Computed values

hybrid DFT (HSE06) predicts that the complex formed by an Al-for-Y substitution and a Hf-for-Y substitution in cubic yttrium sesquioxide (charge 0, spin 1/2, on the Y site with 6 O at a mean 2.28 Å and the Y site with 6 O at a mean 2.28 Å, about C1 symmetry, nucleus: O with 4 Y at 2.23 to 2.31 Å, 4.09 Å from the atom with the most spin) (remark: the sign means little, as η is near 1) has a ¹⁷O quadrupolar coupling constant C_Q of -0.90 MHz and a quadrupolar asymmetry parameter η_Q of 0.93.

r²SCAN on HSE06 geometries gives C on O's site next to Si on Zr's site in monoclinic ZrO2 [P21/c] (charge -1, spin 1/2, on the O site with 4 Zr at a mean 2.21 Å, about C1 symmetry, nucleus: O with 3 Zr at 2.04 to 2.17 Å, 3.12 Å from the atom with the most spin) (remark: this charge is never the stable one) a ¹⁷O quadrupolar coupling constant C_Q of -0.70 MHz and a N↑ − N↓ in the atom's Voronoi cell of 0.025 electrons.

r²SCAN on HSE06 geometries gives the complex formed by a La-for-Hf substitution and a La-for-Hf substitution in baddeleyite-type hafnium(IV) oxide (charge -1, spin 1/2, about C1 symmetry, nucleus: O with 2 Hf at 2.15 to 2.16 Å and 1 La at 2.54 Å, with the most spin) (remark: this charge is never the stable one) a ¹⁷O quadrupolar coupling constant C_Q of -12.6 MHz and a N↑ − N↓ in the atom's Voronoi cell of 0.727 electrons.

DD-PBE0 on HSE06 geometries gives F on O's site next to interstitial H in ZrSiO4 [I41/amd] (charge -1, spin 1/2, about C1 symmetry, nucleus: O with 1 Si at 1.65 Å and 2 Zr at 2.17 to 2.25 Å, 4.49 Å from the atom with the most spin) (remark: the sign means little, as η is near 1) a ¹⁷O quadrupolar coupling constant C_Q of 3.18 MHz.

r²SCAN on HSE06 geometries gives the complex formed by a La-for-Zr substitution and the H interstitial in HfZrO4 (hafnium zirconate) [Pc] (polar orthorhombic phase, Hf and Zr in alternate (001) planes, charge +1, spin 1/2, about C1 symmetry, nucleus: O with 1 Zr at 2.13 Å, 2 Hf at 2.15 to 2.24 Å and 1 La at 2.46 Å, 4.68 Å from the atom with the most spin) (remark: a lower, rearranged state exists) a ¹⁷O quadrupolar coupling constant C_Q of -1.70 MHz and a N↑ − N↓ in the atom's Voronoi cell of 0.023 electrons.

r²SCAN on HSE06 geometries gives the complex formed by a Si antisite on the Hf site and a Ti-for-Hf substitution in HfSiO4 (hafnium(IV) silicate) [I41/amd] (charge +1, spin 1/2, about C1 symmetry, nucleus: O with 2 Si at 1.65 to 1.72 Å, 2.68 Å from the atom with the most spin) a ¹⁷O quadrupolar coupling constant C_Q of -6.82 MHz and a N↑ − N↓ in the atom's Voronoi cell of 0.045 electrons.

DD-PBE0 on HSE06 geometries predicts that a Rh-for-Zn substitution in ZnO (zinc monoxide) (charge 0, spin 3/2, about C3v symmetry, nucleus: O with 4 Zn at 1.96 to 1.98 Å, 5.01 Å from the atom with the most spin, mean of 6 alike) (remark: the sign means little, as η is near 1) has a ¹⁷O quadrupolar coupling constant C_Q of 0.18 MHz.

r²SCAN on HSE06 geometries predicts that F on O's site next to Zn on Al's site in alpha-Al2O3 [R-3c] (charge +1, spin 1/2, about C1 symmetry, nucleus: O with 4 Al at 1.87 to 2.03 Å, 2.51 Å from the atom with the most spin) has a ¹⁷O quadrupolar coupling constant C_Q of -0.99 MHz and a N↑ − N↓ in the atom's Voronoi cell of 0.125 electrons.

r²SCAN on HSE06 geometries predicts that the complex formed by a B-for-Si substitution and an O antisite on the N site in Si2N2O (disilicon dinitride oxide) [Cmc21] (charge +1, spin 1/2, about C1 symmetry, nucleus: O with 1 B at 1.35 Å and 1 Si at 1.66 Å, 2.47 Å from the atom with the most spin) has a ¹⁷O quadrupolar coupling constant C_Q of -5.82 MHz and a N↑ − N↓ in the atom's Voronoi cell of 0.037 electrons.

r²SCAN on HSE06 geometries gives the complex formed by a Mg-for-Si substitution and the K interstitial in quartz (silicon(IV) oxide) [P3221] (charge 0, spin 1/2, about C1 symmetry, nucleus: O with 2 Si at 1.64 to 1.66 Å and 1 K at 2.77 Å, 5.01 Å from the atom with the most spin) (remark: HSE06, which gave the structure, may spread the hole too far) a ¹⁷O quadrupolar coupling constant C_Q of -5.44 MHz and a N↑ − N↓ in the atom's Voronoi cell of 0.012 electrons.

DD-PBE0 on HSE06 geometries gives the complex formed by a Ga-for-Si substitution and an O-for-C substitution in 4H-carborundum [P63mc] (4H polytype, charge 0, spin 1/2, on the hexagonal site of Si and the quasi-cubic site of C, about C1 symmetry, nucleus: O with 2 Si at 1.76 Å and 1 Ga at 2.15 Å, part of the defect, 2.45 Å from the atom with the most spin) (remark: the sign means little, as η is near 1) a ¹⁷O quadrupolar coupling constant C_Q of -3.89 MHz.

r²SCAN on HSE06 geometries predicts that an Y-for-Ge substitution in rutile germanium(IV) oxide [P42/mnm] (charge +1, spin 1, about C2v symmetry, nucleus: O with 3 Ge at 1.87 to 1.92 Å, 2.55 Å from the atom with the most spin, mean of 4 alike) has a ¹⁷O quadrupolar coupling constant C_Q of 7.03 MHz and a N↑ − N↓ in the atom's Voronoi cell of 0.044 electrons.

r²SCAN on HSE06 geometries predicts that the C interstitial in β-gallium sesquioxide (charge +1, spin 1/2, about C1 symmetry, nucleus: O with 1 C at 1.34 Å and 2 Ga at 1.93 to 2.05 Å, 1.34 Å from the atom with the most spin) (remark: this charge is never the stable one; the sign means little, as η is near 1) has a ¹⁷O quadrupolar coupling constant C_Q of 7.12 MHz.